Calculated properties

Compound; Symmetry; Case; experiment; Functional; Result
cubic Mn₃Co₄Al; Im3̄m, #229; -; -; r2SCAN; "density 7.79 g cm⁻³; formation energy with respect to competing phases 41 meV/atom; E_coh per atom 4.26 eV per atom; total DOS at the Fermi energy 0.51 per eV per atom"
cubic Rb₂KGaF₆; -; -; -; r2SCAN; "density 3.85 g cm⁻³; formation energy with respect to competing phases -16 meV/atom; E_coh per atom 4.11 eV per atom"
monoclinic Th₄AlAs₃; P2/c, #13; -; -; r²SCAN+rVV10; "density 8.84 g cm⁻³; E_coh per atom 5.95 eV per atom; total DOS at the Fermi energy 0.47 per eV per atom"
rhombohedral Nd₆RuO₁₂; R3̄, #148; -; -; r2SCAN; "density 6.69 g cm⁻³; formation energy with respect to competing phases 36 meV/atom"
orthorhombic Sc₃NiAs₂; Pnma, #62; -; -; r2SCAN; "density 5.25 g cm⁻³; formation energy with respect to competing phases 54 meV/atom; E_coh per atom 4.91 eV per atom; total DOS at the Fermi energy 0.65 per eV per atom"
Cu2FeO4; Imma; -; -; r²SCAN+U+rVV10; "density 5.79 g cm⁻³; formation energy with respect to competing phases 110 meV/atom"
Sc2Si; Pnma; -; -; r²SCAN+rVV10; "density 3.22 g cm⁻³; formation energy with respect to competing phases 60 meV/atom; E_coh per atom 5.08 eV per atom; total DOS at the Fermi energy 0.46 per eV per atom"
Ca2FeCoB2; P-4m2; -; -; r2SCAN; "density 3.41 g cm⁻³; formation energy with respect to competing phases 55 meV/atom; E_coh per atom 4.53 eV per atom; total DOS at the Fermi energy 0.56 per eV per atom"
BaAs3; C2/m; -; -; optB86b-vdW; "density 5.52 g cm⁻³; total DOS at the Fermi energy 0.097 per eV per atom"
D023 HfAl3; I4/mmm; -; density = 6.31 g/cm³ (X-ray); r2SCAN; "density 6.37 g cm⁻³; formation energy with respect to competing phases -54 meV/atom; total DOS at the Fermi energy 0.27 per eV per atom"
cubic Co₄GeO₈; F4̄3m, #216; non-spin-polarized; -; r2SCAN; "density 5.75 g cm⁻³; E_coh per atom 4.87 eV per atom"
tetragonal Zr₄TaN₄; I4/m, #87; -; -; r2SCAN; "density 8.58 g cm⁻³; formation energy with respect to competing phases 73 meV/atom; E_coh per atom 7.21 eV per atom; total DOS at the Fermi energy 0.28 per eV per atom"
Sn3Se4; C2/m; -; -; r²SCAN+rVV10; "density 5.89 g cm⁻³; formation energy with respect to competing phases 45 meV/atom; E_coh per atom 3.42 eV per atom; total DOS at the Fermi energy 0.35 per eV per atom"
orthorhombic NaV₂O₄; Pmmn, #59; -; -; r²SCAN+U; "density 3.76 g cm⁻³; formation energy with respect to competing phases 35 meV/atom"
Yb2S3; Ia-3; -; Yb2S3 (hexagonal, R-3c): density = 6.07 g/cm³; r2SCAN; "density 5.96 g cm⁻³; formation energy with respect to competing phases 72 meV/atom; E_coh per atom 4.60 eV per atom"
rhombohedral manganese titanate (MnTiO₃); R3c, #161; -; density = 4.68 g/cm³ (LiNbO3 structure (MnTiO3-II)); r²SCAN+U; "density 4.65 g cm⁻³; formation energy with respect to competing phases 37 meV/atom"